- Sc₆GeAs₃P₂ in C2/m: DFT (r2SCAN) mean interband ε″ (800–2500 nm) 19
- Y2Ir4InSi3 in P-4m2: DFT (r2SCAN) mean interband ε″ (800–2500 nm) 31
- Sc4OsGa3 in P4/mmm: DFT (r2SCAN) mean interband ε″ (800–2500 nm) 16
- Hf₄MnIn₃ intermetallic in P4/mmm: DFT (r2SCAN) mean interband ε″ (800–2500 nm) 32
- LaNi₅P₃ (lanthanum nickel phosphide) in Cmcm: DFT (r2SCAN) mean interband ε″ (800–2500 nm) 34
- Sr₂IrGe₂ (strontium iridium germanide) in C2/m: DFT (r2SCAN) mean interband ε″ (800–2500 nm) 21
- Pd₃Cu₂B (palladium copper boride) in Cmmm: DFT (r2SCAN) mean interband ε″ (800–2500 nm) 30
- Rh₂GeAs in P2₁/m: DFT (r2SCAN) mean interband ε″ (800–2500 nm) 14
- SrPtAs₂ (strontium platinum arsenide) in P2/m: DFT (r2SCAN) mean interband ε″ (800–2500 nm) 6.4
- ScHf₂Pt₂ intermetallic in P4/mbm: DFT (r2SCAN) mean interband ε″ (800–2500 nm) 42
- CaIr₄Ge₆ (calcium iridium germanide) in I4̄2m: DFT (r2SCAN) mean interband ε″ (800–2500 nm) 10
- Ti₄Bi₂P (titanium bismuth phosphide) in I4/mcm: DFT (r2SCAN) mean interband ε″ (800–2500 nm) 29
- TaFeGa intermetallic in Imma: DFT (r2SCAN) mean interband ε″ (800–2500 nm) 37
- ZrCu₂Al₄ intermetallic in P2₁/m: DFT (r2SCAN) mean interband ε″ (800–2500 nm) 37
- Ti₂InC (titanium indium carbide) in R3m: DFT (r2SCAN) mean interband ε″ (800–2500 nm) 30
- TiVCo₂ intermetallic in P4/mmm: DFT (r2SCAN) mean interband ε″ (800–2500 nm) 24
- ScZrCu₄Ga₂ intermetallic in P6̄m2: DFT (r2SCAN) mean interband ε″ (800–2500 nm) 23
- ScMg₂Ru intermetallic in Immm: DFT (r2SCAN) mean interband ε″ (800–2500 nm) 25
- La₃Ga₂Al₄ intermetallic in C2/m: DFT (r2SCAN) mean interband ε″ (800–2500 nm) 16
- SrNiSb in C2/m: r²SCAN+rVV10 mean interband ε″ (800–2500 nm) 13
- Rh4Ga3Ge in P4/mmm: DFT (r2SCAN) mean interband ε″ (800–2500 nm) 26
- ZrRuAs (zirconium ruthenium arsenide) in Pnma: DFT (r2SCAN) mean interband ε″ (800–2500 nm) 22
- Tm₂Al₃Si₂ (thulium aluminum silicide) in C2/m: DFT (r2SCAN) mean interband ε″ (800–2500 nm) 32
- Sc₆AsP₂Te₃ in C2/m: DFT (r2SCAN) mean interband ε″ (800–2500 nm) 4.2